First-principles data

r2SCAN + Boltzmann transport gives bcc W(100) with one adsorbed Ti atom per cell (161 Å² surface cell) (remark: this method missed its lab check; the bare face reconstructs in this cell) a non-specularity 1 − p of electron scattering (0 if specular) of 0.630, a (ρ_film − ρ_0)·t/2 for a thick film with two identical surfaces of 12.26 μΩ cm nm, a σ_diff per defect of 32.6 Å² and a Δ(ρt)/n_d with n_d in nm⁻² (clean surface as reference) of 6.34 μΩ cm nm. r2SCAN + Boltzmann transport predicts that palladium-terminated Fe₂P-type Pd₂Si(112̄0) with an atomically flat, uncontaminated surface ((Pd) subsurface layer 0.44 Å below the top layer as cut, p(1×1) cell) (remark: this method missed its lab check on pure metals) has a non-specularity 1 − p of electron scattering (0 if specular) of 0.182, a Δρ·d per surface, thick-film limit, averaged over current directions of 5.97 μΩ cm nm, a surface-scattering contribution to the resistivity–thickness product per surface, thick-film limit, current along [0001] of 4.07 μΩ cm nm, a surface-scattering contribution to the resistivity–thickness product per surface, thick-film limit, current along [11̄00] of 7.88 μΩ cm nm, a surface diffuseness 1 − p of the unrelaxed structure (0 = fully specular) of 0.226 and a slope of film resistivity versus inverse thickness per surface, thick-film limit, if surface scattering were fully diffuse of 32.79 μΩ cm nm. r2SCAN + Boltzmann transport gives C adsorbed on the Al-terminated (110) surface of θ-CuAl₂ (one atom per cell) (cut with its top layer 1.35 Å above the next (Al) layer, termination variant 1, 163 Å² surface cell) (remark: this method missed its lab check on pure metals) a non-specularity 1 − p of electron scattering (0 if specular) of 0.647, a Δρ·d per surface, thick-film limit, averaged over current directions of 8.48 μΩ cm nm, a surface-scattering contribution to the resistivity–thickness product per surface, thick-film limit, current along [001] of 7.81 μΩ cm nm, a surface-scattering contribution to the resistivity–thickness product per surface, thick-film limit, current along [11̄0] of 9.14 μΩ cm nm, a σ_diff per defect of 42.5 Å² and a Δ(ρt)/n_d with n_d in nm⁻² (clean surface as reference) of 5.57 μΩ cm nm. PBEsol + Boltzmann transport gives nickel-terminated CsCl-type NiAl(210) with an atomically flat, uncontaminated surface (1×1 surface unit cell) (remark: the same calculation in r2SCAN missed its lab check on pure metals) a non-specularity 1 − p of electron scattering (0 if specular) of 0.741, a Δρ·d per surface, thick-film limit, averaged over current directions of 9.65 μΩ cm nm, a surface-scattering contribution to the resistivity–thickness product per surface, thick-film limit, current along [001] of 8.00 μΩ cm nm, a surface-scattering contribution to the resistivity–thickness product per surface, thick-film limit, current along [12̄0] of 11.31 μΩ cm nm, a surface diffuseness 1 − p of the unrelaxed structure (0 = fully specular) of 0.741 and a slope of film resistivity versus inverse thickness per surface, thick-film limit, if surface scattering were fully diffuse of 13.03 μΩ cm nm. r2SCAN + Boltzmann transport gives C adatom on bcc Mo(110), one per surface cell (surface area per cell: 112 Å²) (remark: this method missed its lab check) a non-specularity 1 − p of electron scattering (0 if specular) of 0.388, a Δρ·d per surface, thick-film limit, averaged over current directions of 4.09 μΩ cm nm, a surface-scattering contribution to the resistivity–thickness product per surface, thick-film limit, current along [001] of 5.07 μΩ cm nm, a surface-scattering contribution to the resistivity–thickness product per surface, thick-film limit, current along [11̄0] of 3.11 μΩ cm nm, a σ_diff per defect of 31.7 Å² and a Δ(ρt)/n_d with n_d in nm⁻² (clean surface as reference) of 3.34 μΩ cm nm. LAK + Boltzmann transport gives bcc Mo(100) under a thin melt-quenched Ru layer (layer atom density 30 per nm², sample mean (N = 2), simulation cell area 159 Å²) (remark: the same calculation in r2SCAN missed its lab check; a learned potential made the layer; the bare face reconstructs in this cell; so thin a layer can crystallize, which makes the result depend on the cell) a non-specularity 1 − p of electron scattering (0 if specular) of 0.864 and a (ρ_film − ρ_0)·t/2 for a thick film with two identical surfaces of 11.62 μΩ cm nm. r2SCAN + Boltzmann transport gives P21/m AuAl(010) under a thin melt-quenched Al2O3 layer (layer of 50 atoms per nm², mean of 2 samples, 160 Å² surface cell, cell with β = 92°) (remark: this method missed its lab check on pure metals; a learned potential made the layer; a wider cell would probably scatter more) a non-specularity 1 − p of electron scattering (0 if specular) of 0.698, a Δρ·d per surface, thick-film limit, averaged over current directions of 14.28 μΩ cm nm, a surface-scattering contribution to the resistivity–thickness product per surface, thick-film limit, current along [100] of 18.42 μΩ cm nm and an added resistivity times thickness per surface of a thick film (current perpendicular to [100]) of 10.17 μΩ cm nm. LAK + Boltzmann transport gives CsCl-type RuAl(110) exposed to 15.9 oxygen atoms per nm², deposited randomly, post-deposition annealed (sample-averaged (N = 2), 101 Å² surface area per cell) (remark: the same calculation in r2SCAN missed its lab check on pure metals) a non-specularity 1 − p of electron scattering (0 if specular) of 0.676, a Δρ·d per surface, thick-film limit, averaged over current directions of 7.40 μΩ cm nm, a surface-scattering contribution to the resistivity–thickness product per surface, thick-film limit, current along [001] of 3.48 μΩ cm nm and a surface-scattering contribution to the resistivity–thickness product per surface, thick-film limit, current along [11̄0] of 11.33 μΩ cm nm. LAK + Boltzmann transport predicts that fcc Rh(211) with a flat, clean surface (primitive surface cell) (remark: the same calculation in r2SCAN missed its lab check) has a non-specularity 1 − p of electron scattering (0 if specular) of 0.828, a Δρ·d per surface, thick-film limit, averaged over current directions of 4.84 μΩ cm nm, a surface-scattering contribution to the resistivity–thickness product per surface, thick-film limit, current along [011̄] of 4.06 μΩ cm nm, a surface-scattering contribution to the resistivity–thickness product per surface, thick-film limit, current along [11̄1̄] of 5.63 μΩ cm nm, a surface diffuseness 1 − p of the unrelaxed structure (0 = fully specular) of 0.807 and a slope of film resistivity versus inverse thickness per surface, thick-film limit, if surface scattering were fully diffuse of 5.85 μΩ cm nm. PBEsol + Boltzmann transport gives Pnma Rh2Si(010) with 7.5 O atoms per nm², deposited at random and annealed (mean of 2 samples, 80 Å² surface cell) (remark: the same calculation in r2SCAN missed its lab check on pure metals; a wider cell would probably scatter more) a non-specularity 1 − p of electron scattering (0 if specular) of 0.628, a Δρ·d per surface, thick-film limit, averaged over current directions of 14.25 μΩ cm nm, a surface-scattering contribution to the resistivity–thickness product per surface, thick-film limit, current along [100] of 19.06 μΩ cm nm and a surface-scattering contribution to the resistivity–thickness product per surface, thick-film limit, current along [001] of 9.46 μΩ cm nm. LAK + Boltzmann transport predicts that fcc Ir(111) roughened by a two-layer-high mound of about one monolayer of its own atoms (102 Å² surface cell) (remark: the same calculation in r2SCAN missed its lab check) has a non-specularity 1 − p of electron scattering (0 if specular) of 0.912 and a (ρ_film − ρ_0)·t/2 for a thick film with two identical surfaces of 5.40 μΩ cm nm. PBEsol+SOC + Boltzmann transport predicts that Si-terminated MnP-type PtSi(001) with a flat, clean surface (cut with its top layer 0.98 Å above the next (Si) layer, primitive surface cell) (remark: the same calculation in r2SCAN missed its lab check on pure metals) has a non-specularity 1 − p of electron scattering (0 if specular) of 0.184, a Δρ·d per surface, thick-film limit, averaged over current directions of 4.85 μΩ cm nm, a surface-scattering contribution to the resistivity–thickness product per surface, thick-film limit, current along [010] of 8.19 μΩ cm nm, a surface-scattering contribution to the resistivity–thickness product per surface, thick-film limit, current along [100] of 1.55 μΩ cm nm, a surface diffuseness 1 − p of the unrelaxed structure (0 = fully specular) of 0.130 and a slope of film resistivity versus inverse thickness per surface, thick-film limit, if surface scattering were fully diffuse of 26.37 μΩ cm nm. PBEsol + Boltzmann transport predicts that C1-structure CoSi₂(111) with Si termination and one Co adatom per simulation cell (slab cut with (Co) as the second layer, 0.77 Å beneath the top one, surface area per cell 147 Å²) (remark: the same calculation in r2SCAN missed its lab check on pure metals; a lower electronic state was found but not used) has a non-specularity 1 − p of electron scattering (0 if specular) of 0.646, a (ρ_film − ρ_0)·t/2 for a thick film with two identical surfaces of 12.00 μΩ cm nm, a σ_diff per defect of 45.7 Å² and a Δ(ρt)/n_d with n_d in nm⁻² (clean surface as reference) of 8.50 μΩ cm nm. r2SCAN + Boltzmann transport gives Al-terminated C2/m CuAl(001) with 8.2 O atoms per nm², deposited at random and annealed (mean of 2 samples, cut with its top layer 0.22 Å above the next (Al) layer, termination variant 1, 146 Å² surface cell, cell with β = 125°) (remark: this method missed its lab check on pure metals; the bare face reconstructs in this cell) a non-specularity 1 − p of electron scattering (0 if specular) of 0.821, a Δρ·d per surface, thick-film limit, averaged over current directions of 19.26 μΩ cm nm, a surface-scattering contribution to the resistivity–thickness product per surface, thick-film limit, current along [010] of 15.56 μΩ cm nm and a surface-scattering contribution to the resistivity–thickness product per surface, thick-film limit, current along [100] of 22.95 μΩ cm nm. r2SCAN + Boltzmann transport gives CsCl-type RhAl(110) roughened by a compact island of about half a monolayer of its own atoms (surface area per cell: 100 Å²) (remark: this method missed its lab check on pure metals; a wider cell would probably scatter more) a non-specularity 1 − p of electron scattering (0 if specular) of 0.512, a Δρ·d per surface, thick-film limit, averaged over current directions of 14.48 μΩ cm nm, a surface-scattering contribution to the resistivity–thickness product per surface, thick-film limit, current along [001] of 20.72 μΩ cm nm and a surface-scattering contribution to the resistivity–thickness product per surface, thick-film limit, current along [11̄0] of 8.18 μΩ cm nm. LAK + Boltzmann transport predicts that Si-terminated fluorite NiSi2(111) under a thin melt-quenched SiC layer (overlayer: 44 atoms/nm², samples averaged: 2, as-cut height of top layer over next (Ni) layer: 0.78 Å, surface cell: 151 Å²) (remark: the same calculation in r2SCAN missed its lab check on pure metals; a learned potential made the layer) has a non-specularity 1 − p of electron scattering (0 if specular) of 0.780 and a (ρ_film − ρ_0)·t/2 for a thick film with two identical surfaces of 24.43 μΩ cm nm. PBEsol + Boltzmann transport gives nickel-terminated MnP-type NiSi(101) with an atomically flat, uncontaminated surface ((Si) subsurface layer 0.21 Å below the top layer as cut, p(1×1) cell) (remark: the same calculation in r2SCAN missed its lab check on pure metals) a non-specularity 1 − p of electron scattering (0 if specular) of 0.478, a Δρ·d per surface, thick-film limit, averaged over current directions of 12.72 μΩ cm nm, a surface-scattering contribution to the resistivity–thickness product per surface, thick-film limit, current along [010] of 10.88 μΩ cm nm, a surface-scattering contribution to the resistivity–thickness product per surface, thick-film limit, current along [101̄] of 14.56 μΩ cm nm, a surface diffuseness 1 − p of the unrelaxed structure (0 = fully specular) of 0.518 and a slope of film resistivity versus inverse thickness per surface, thick-film limit, if surface scattering were fully diffuse of 26.63 μΩ cm nm. r2SCAN + Boltzmann transport gives CsCl-type RuSi(110) under a thin melt-quenched TiN layer (layer of 44 atoms per nm², mean of 2 samples, 96 Å² surface cell) (remark: this method missed its lab check on pure metals; a learned potential made the layer; so thin a layer can crystallize, which makes the result depend on the cell; a wider cell would probably scatter more) a non-specularity 1 − p of electron scattering (0 if specular) of 0.522, a Δρ·d per surface, thick-film limit, averaged over current directions of 17.13 μΩ cm nm, a surface-scattering contribution to the resistivity–thickness product per surface, thick-film limit, current along [001] of 13.68 μΩ cm nm and a surface-scattering contribution to the resistivity–thickness product per surface, thick-film limit, current along [11̄0] of 20.71 μΩ cm nm. r2SCAN + Boltzmann transport predicts that C1-structure NiSi₂(111) with Si termination and one Ru adatom per simulation cell (slab cut with (Ni) as the second layer, 0.78 Å beneath the top one, surface area per cell 151 Å²) (remark: this method missed its lab check on pure metals) has a non-specularity 1 − p of electron scattering (0 if specular) of 0.569, a (ρ_film − ρ_0)·t/2 for a thick film with two identical surfaces of 17.25 μΩ cm nm, a σ_diff per defect of 11.1 Å² and a Δ(ρt)/n_d with n_d in nm⁻² (clean surface as reference) of 3.37 μΩ cm nm. PBEsol + Boltzmann transport gives Pmmn Cu3Al(100) under a thin melt-quenched TiN layer (layer of 43 atoms per nm², mean of 2 samples, 92 Å² surface cell, with the a axis shorter than b) (remark: the same calculation in r2SCAN missed its lab check on pure metals; a learned potential made the layer; so thin a layer can crystallize, which makes the result depend on the cell) a non-specularity 1 − p of electron scattering (0 if specular) of 0.923, a Δρ·d per surface, thick-film limit, averaged over current directions of 14.90 μΩ cm nm, a surface-scattering contribution to the resistivity–thickness product per surface, thick-film limit, current along [001] of 13.68 μΩ cm nm and a surface-scattering contribution to the resistivity–thickness product per surface, thick-film limit, current along [010] of 16.12 μΩ cm nm. r2SCAN + Boltzmann transport predicts that annealed fcc Cu(111) surface with 7.9 randomly deposited O atoms per nm² (sample-averaged (N = 2), 89 Å² surface area per cell) (remark: this method missed its lab check) has a non-specularity 1 − p of electron scattering (0 if specular) of 0.743 and a (ρ_film − ρ_0)·t/2 for a thick film with two identical surfaces of 8.66 μΩ cm nm. LAK + Boltzmann transport gives Al-terminated D022 Al3Nb(101) with a flat, clean surface (cut with its top layer 0.88 Å above the next (Al) layer, termination variant 1, primitive surface cell) (remark: the same calculation in r2SCAN missed its lab check on pure metals) a non-specularity 1 − p of electron scattering (0 if specular) of 0.466, a Δρ·d per surface, thick-film limit, averaged over current directions of 73.27 μΩ cm nm, a surface-scattering contribution to the resistivity–thickness product per surface, thick-film limit, current along [010] of 39.81 μΩ cm nm, a surface-scattering contribution to the resistivity–thickness product per surface, thick-film limit, current along [101̄] of 106.54 μΩ cm nm, a surface diffuseness 1 − p of the unrelaxed structure (0 = fully specular) of 0.471 and a slope of film resistivity versus inverse thickness per surface, thick-film limit, if surface scattering were fully diffuse of 157.07 μΩ cm nm. r2SCAN + Boltzmann transport gives aluminum-terminated I4/mmm Al₄Ca(001) with an atomically flat, uncontaminated surface (cut with its top layer 1.53 Å above the next (Al) layer, termination variant 1, primitive surface cell) (remark: this method missed its lab check on pure metals) a non-specularity 1 − p of electron scattering (0 if specular) of 0.207, a (ρ_film − ρ_0)·t/2 for a thick film with two identical surfaces of 4.27 μΩ cm nm, a surface diffuseness 1 − p of the unrelaxed structure (0 = fully specular) of 0.209 and a slope of film resistivity versus inverse thickness per surface, thick-film limit, if surface scattering were fully diffuse of 20.69 μΩ cm nm. PBEsol + Boltzmann transport gives bcc Mo(100) with a thin SiO₂ capping layer made by melt-quenching (layer atom density 40 per nm², sample mean (N = 2), simulation cell area 159 Å²) (remark: the same calculation in r2SCAN missed its lab check; a learned potential made the layer; the bare face reconstructs in this cell) a non-specularity 1 − p of electron scattering (0 if specular) of 0.825 and a (ρ_film − ρ_0)·t/2 for a thick film with two identical surfaces of 10.10 μΩ cm nm. LAK + Boltzmann transport gives Al-terminated θ-CuAl2(001) under a thin melt-quenched Al2O3 layer (layer atom density 49 per nm², sample mean (N = 2), simulation cell area 144 Å²) (remark: the same calculation in r2SCAN missed its lab check on pure metals; a learned potential made the layer) a non-specularity 1 − p of electron scattering (0 if specular) of 0.732 and a (ρ_film − ρ_0)·t/2 for a thick film with two identical surfaces of 14.81 μΩ cm nm. PBEsol + Boltzmann transport predicts that fcc Rh(100) under a thin melt-quenched Ru layer (layer of 28 atoms per nm², mean of 2 samples, 116 Å² surface cell) (remark: the same calculation in r2SCAN missed its lab check; a learned potential made the layer; so thin a layer can crystallize, which makes the result depend on the cell) has a non-specularity 1 − p of electron scattering (0 if specular) of 0.456 and a (ρ_film − ρ_0)·t/2 for a thick film with two identical surfaces of 3.06 μΩ cm nm. LAK + Boltzmann transport gives Mo/Si-terminated A15 Mo3Si(100) roughened by 0.5 monolayer of its own atoms on random lattice sites (sample-averaged (N = 2), 95 Å² surface area per cell) (remark: the same calculation in r2SCAN missed its lab check on pure metals) a non-specularity 1 − p of electron scattering (0 if specular) of 0.823, a Δρ·d per surface, thick-film limit, averaged over current directions of 16.57 μΩ cm nm, a Δρ·t per surface in the large-thickness limit (current along the higher-conductivity of two perpendicular in-plane axes) of 16.01 μΩ cm nm and a contribution of one surface to (ρ_film − ρ_bulk)·t at large thickness t, along the higher-resistivity of two orthogonal in-plane transport directions of 17.14 μΩ cm nm. LAK + Boltzmann transport gives SiC-capped fcc Al(111) with a thin, melt-quenched cap (layer atom density 43 per nm², sample mean (N = 2), simulation cell area 111 Å²) (remark: the same calculation in r2SCAN missed its lab check; a learned potential made the layer) a non-specularity 1 − p of electron scattering (0 if specular) of 0.946 and a (ρ_film − ρ_0)·t/2 for a thick film with two identical surfaces of 9.15 μΩ cm nm. r2SCAN + Boltzmann transport gives Al/Ni-terminated Cmmm Ni5Al3(110) with a flat, clean surface (primitive surface cell, with the a axis shorter than b) (remark: this method missed its lab check on pure metals) a non-specularity 1 − p of electron scattering (0 if specular) of 0.915, a Δρ·d per surface, thick-film limit, averaged over current directions of 21.87 μΩ cm nm, a surface-scattering contribution to the resistivity–thickness product per surface, thick-film limit, current along [001] of 16.07 μΩ cm nm, a surface-scattering contribution to the resistivity–thickness product per surface, thick-film limit, current along [11̄0] of 27.78 μΩ cm nm, a surface diffuseness 1 − p of the unrelaxed structure (0 = fully specular) of 0.895 and a slope of film resistivity versus inverse thickness per surface, thick-film limit, if surface scattering were fully diffuse of 23.91 μΩ cm nm. PBEsol+SOC + Boltzmann transport gives flat, clean (110) facet of CsCl-structured OsAl (1×1 surface unit cell) (remark: the same calculation in r2SCAN missed its lab check on pure metals; the bare face reconstructs in a wider cell) a non-specularity 1 − p of electron scattering (0 if specular) of 0.417, a Δρ·d per surface, thick-film limit, averaged over current directions of 4.85 μΩ cm nm, a surface-scattering contribution to the resistivity–thickness product per surface, thick-film limit, current along [001] of 1.51 μΩ cm nm, a surface-scattering contribution to the resistivity–thickness product per surface, thick-film limit, current along [11̄0] of 8.18 μΩ cm nm, a surface diffuseness 1 − p of the unrelaxed structure (0 = fully specular) of 0.414 and a slope of film resistivity versus inverse thickness per surface, thick-film limit, if surface scattering were fully diffuse of 11.63 μΩ cm nm. LAK + Boltzmann transport gives P-3m1 Pt2Al3(01-12) with 15.9 O atoms per nm², deposited at random and annealed (mean of 2 samples, 151 Å² surface cell) (remark: the same calculation in r2SCAN missed its lab check on pure metals) a non-specularity 1 − p of electron scattering (0 if specular) of 0.890, a Δρ·d per surface, thick-film limit, averaged over current directions of 25.95 μΩ cm nm, a surface-scattering contribution to the resistivity–thickness product per surface, thick-film limit, current along [21̄1̄0] of 20.23 μΩ cm nm and a surface-scattering contribution to the resistivity–thickness product per surface, thick-film limit, current along [011̄1̄] of 31.67 μΩ cm nm. LAK + Boltzmann transport predicts that C54 TiSi2(001) under a thin melt-quenched TiN layer (layer of 45 atoms per nm², mean of 2 samples, 157 Å² surface cell, with a the shortest axis and c the longest) (remark: the same calculation in r2SCAN missed its lab check on pure metals; a learned potential made the layer; the bare face reconstructs in this cell; so thin a layer can crystallize, which makes the result depend on the cell) has a non-specularity 1 − p of electron scattering (0 if specular) of 0.738, a Δρ·d per surface, thick-film limit, averaged over current directions of 12.08 μΩ cm nm, a surface-scattering contribution to the resistivity–thickness product per surface, thick-film limit, current along [100] of 13.15 μΩ cm nm and a surface-scattering contribution to the resistivity–thickness product per surface, thick-film limit, current along [010] of 10.98 μΩ cm nm.